DFT results

HSE06, with the vacuum from r²SCAN+rVV10 predicts that the (0 0 1) surface plane of CdAlI₄ (#2) has an ionisation potential at the HSE06 level of 6.30 eV and a hybrid-functional (HSE06) electron affinity at the most stable facet of 3.06 eV.
HSE06, with the vacuum from r²SCAN+rVV10 predicts that the (1 0 1̄) surface plane of lithium metaplumbate (Li₂PbO₃) (#15) has an ionisation potential at the HSE06 level of 6.61 eV and a hybrid-functional (HSE06) electron affinity at the most stable facet of 4.03 eV.
HSE06, with the vacuum from r²SCAN+rVV10 predicts that the (0 0 1) surface plane of KAs₄O₆F (#12) has an ionisation potential at the HSE06 level of 5.94 eV and a hybrid-functional (HSE06) electron affinity at the most stable facet of 1.55 eV.
HSE06, with the vacuum from r²SCAN+rVV10 predicts that the (0 0 1) surface plane of K₂CdBr₂F₂ (#139) has an ionisation potential at the HSE06 level of 7.68 eV and an E_vac − EC (HSE06) of 3.05 eV.
HSE06, with the vacuum from r²SCAN+rVV10 predicts that the (110) surface of AlGe14VO32 (Cmmm) has an ionisation potential at the HSE06 level of 9.28 eV and an E_vac − EC (HSE06) of 6.80 eV.
HSE06, with the vacuum from r²SCAN+rVV10 gives the (1 0 0) surface plane of lead aluminate (PbAl₂O₄) (#40) (against: CdTe) an ionisation potential at the HSE06 level of 6.79 eV and an E_vac − EC (HSE06) of 1.85 eV.
HSE06, with the vacuum from r²SCAN+rVV10 gives the (112̄0) surface plane of KLiNb₂O₆ (#146) an ionisation potential at the HSE06 level of 7.40 eV and a hybrid-functional (HSE06) electron affinity at the most stable facet of 2.98 eV.
HSE06, with the vacuum from r²SCAN+rVV10 predicts that the (1 0 0) surface plane of ZrRhAs (#216) has an ionisation potential at the HSE06 level of 4.35 eV and an E_vac − EC (HSE06) of 2.61 eV.
HSE06, with the vacuum from r²SCAN+rVV10 predicts that the (111) surface of vacancy-ordered double perovskite K2PdCl6 (Fm-3m) (atoms: as cut) has an ionisation potential at the HSE06 level of 7.26 eV and an E_vac − EC (HSE06) of 5.00 eV.
HSE06, with the vacuum from r²SCAN+rVV10 predicts that the (1 0 2) surface plane of mercurous sulfate (Hg₂SO₄) (#13) has an ionisation potential at the HSE06 level of 7.37 eV and a hybrid-functional (HSE06) electron affinity at the most stable facet of 4.02 eV.
HSE06, with the vacuum from r²SCAN+rVV10 predicts that the (1 1 0) surface plane of Sr₂ZnN₂ (#139) has an ionisation potential at the HSE06 level of 3.60 eV and an E_vac − EC (HSE06) of 1.91 eV.
HSE06, with the vacuum from r²SCAN+rVV10 gives the (0001) surface plane of Na₂ZrBr₆ (#148) (against: CdTe) an ionisation potential at the HSE06 level of 7.89 eV and an E_vac − EC (HSE06) of 4.05 eV.
HSE06, with the vacuum from r²SCAN+rVV10 gives the (001) surface of LiReO2F4 (P-421m) an ionisation potential at the HSE06 level of 10.27 eV and a hybrid-functional (HSE06) electron affinity at the most stable facet of 5.09 eV.
HSE06, with the vacuum from r²SCAN+rVV10 gives the (0 1 0) surface plane of ZnAl₃As₃I₂ (#20) an ionisation potential at the HSE06 level of 5.68 eV and an E_vac − EC (HSE06) of 3.12 eV.